First-principles data

According to AM05, tetragonal ZnLa₂O₄ (I4/mmm, no. 139) (remark: doubtful: it includes the strain energy of another functional's geometry) has a formation enthalpy of -2.84 eV/atom.
At the GGA-PBEsol level, tetragonal Cd₂HgS₃ (I4̄m2, no. 119) ((001) biaxial strain, ε = +1%) (remark: without LO-TO splitting) shows a top zone-centre optical mode of 277 1/cm.
At the r²SCAN level, cubic SnSe₂O₆ (Pa3̄, no. 205) ([001] axis strained by +1.5%, remaining dimensions unchanged) shows a theoretical minimum vertical band gap of 3.714 eV.
At the GGA-PBE level, hexagonal La₃MnBi₅ (P6₃/mcm, no. 193) shows a formation enthalpy of -0.64 eV/atom.
According to r²SCAN, HfTiO4 (Pmmm) (-1.5% uniaxial strain along [010]) has a longest center-to-vertex distance in the O coordination polyhedron of 2.056 Å and a mean strain normal to the load axis of 0.213 %.
At the PET-MAD-S 1.6 (machine-learned potential) level, tetragonal LiZnPSe₄ (I4̄, no. 82) shows a formation enthalpy of -0.63 eV/atom.
At the GGA-PBEsol level, tetragonal Hf₂PtNiGe₂ (P4̄m2, no. 115) ((001) biaxial strain, ε = -1%) shows an energy relative to the unstrained structure of 2.680 meV atom⁻¹ and an average in-plane normal stress (+ tensile, − compressive) of -2.468 GPa.
At the PET-OMat-S (machine-learned potential) level, trigonal Cd₄Zn₂S₃Se₃ (P3m1, no. 156) shows an average volume per atom of 25.9 Å³/atom.
At the GGA-PBE level, rhombohedral scandium chromite (R3c, no. 161) shows a net magnetization of 0.60 μB/atom.
According to GGA-PBE, orthorhombic TiSi₂O₆ (C222, no. 21) (remark: doubtful) has an electron band mass of 3.42 m_e.
At the EAM (force field) level, Ti2CuAl3 (Cm) (-1.5% biaxial strain in the (010) plane) shows an energy relative to the unstrained structure of 2.158 meV atom⁻¹ and an average in-plane normal stress (+ tensile, − compressive) of -1.476 GPa.
At the GGA-PBEsol level, rhombohedral TiSiC₂ (R3m, no. 160) ((0001) biaxial strain, ε = -2%) shows a reciprocal of the direction-averaged inverse hole effective mass of 1.377 m_e, an energy relative to the unstrained structure of 12.44 meV atom⁻¹ and an average in-plane normal stress (+ tensile, − compressive) of -8.804 GPa.
According to GGA-PBE, cubic indium digermanate (Fd3̄m, no. 227) ((110)-plane biaxial strain: +1%, cell clamped out of plane) (remark: doubtful) has a reciprocal of the direction-averaged inverse hole effective mass of 1.874 m_e.
According to r²SCAN, SrCr2B2O7 (C2) has a net magnetization of 0.00 μB/atom.
At the HSE06@PBE level, SnGe3O8 (Immm) (-2.4% uniaxial strain along [010]) shows a theoretical energy band gap of 3.17 eV.
At the PBE+D3 level, β-Sn (I41/amd) (+1% biaxial strain in the (001) plane) shows a near-Fermi-level density of states (DOS, window half-width ≈ 0.2 eV) of 0.474 states/eV per atom and a mean Fermi speed of 12.80 10⁵ m/s.
According to GGA-PBEsol, monoclinic Ce₃ZrO₈ (C2/m, no. 12) (at 5 GPa) has a theoretical energy band gap of 2.07 eV.
At the HSE level, trigonal trimagnesium diphosphide (P3̄m1, no. 164) shows a theoretical energy band gap of 1.89 eV. In experiments on Mg3P2 (Ia-3), the band gap is 1.6 eV (approximate value).
According to GGA-PBE, monoclinic CoPtNi₆Si₄ (Pm, no. 6) (uniaxially strained by -0.8% along [010]) has an average volume per atom of 11.5 Å³/atom.
According to GGA-PBEsol, trigonal Ru₂Co₃AgAl₆ (P3̄m1, no. 164) has a near-Fermi-level density of states (DOS, window half-width ≈ 0.4 eV) of 0.499 states/eV per atom, an electron spin polarization in an energy window around E_F of -3.47 % and a largest local magnetic moment (spin contribution) of 0.411 μB.
At the WC level, MnFe4 (I4/mmm) (remark: doubtful) shows a net magnetization of 1.38 μB/atom.
At the SevenNet-l3i5 (machine-learned potential) level, rhombohedral Cr₆PAs₅ (R32, no. 155) (remark: without LO-TO splitting) shows a top zone-centre optical mode of 310 1/cm.
At the GGA-PBEsol level, orthorhombic ordered Mg₀.₄Zn₀.₆O (Imm2, no. 44) ((001) biaxial strain, ε = -2.25%) shows a theoretical energy band gap of 1.50 eV. Experiment gives Mg0.4Zn0.6O (alloy, wurtzite, P63mc) an optical gap of 4.35 eV (film, 298 K, direct-gap plot, excitonic edge, barrier layer, optical transmittance).
According to rev-vdW-DF2, CdGe2SiTe5 (P3m1) has a near-Fermi-level density of states (DOS, window half-width ≈ 0.2 eV) of 0.604 states/eV per atom.